Computed values

Q: What does r2SCAN give for InTlCl2 [#225]?
A: The ion-clamped dielectric constant is 5.82.

Q: What does r2SCAN give for IO3 [R-3]?
A: The ion-clamped dielectric constant is 7.34, the lowest Γ-point optical vibrational wavenumber is 43 cm⁻¹, the highest optical phonon frequency for q → 0 including the nonanalytic term is 719 cm⁻¹ and the mean polar phonon frequency is 47 cm⁻¹.

Task: estimate the r2SCAN result for BaLa2ZnO5 [I4/mcm].
Answer: ion-clamped dielectric constant 4.46, lowest Γ-point optical vibrational wavenumber 66 cm⁻¹, highest optical phonon frequency for q → 0 including the nonanalytic term 626 cm⁻¹ and mean polar phonon frequency 147 cm⁻¹

Q: What does r2SCAN give for AuNaSe [#62]?
A: The ion-clamped dielectric constant is 6.11.

Q: What does r2SCAN give for MoWLu2N6 [#7]?
A: The ion-clamped dielectric constant is 12.00.

Task: estimate the r2SCAN result for LiAl(BF4)F3 [R3].
Answer: ion-clamped dielectric constant 1.70

Task: estimate the r2SCAN result for PdSeS [#19].
Answer: ion-clamped dielectric constant 13.32

Task: estimate the r2SCAN result for stishovite (SiO2).
Answer: ion-clamped dielectric constant 3.26, minimum optical vibrational frequency 232 cm⁻¹, highest optical phonon frequency for q → 0 including the nonanalytic term 1060 cm⁻¹ and Pekar factor 1/ε∞ − 1/ε_0 0.212
In experiments on SiO2 (amorphous), the electronic permittivity is 2.15 (high-frequency dielectric constant).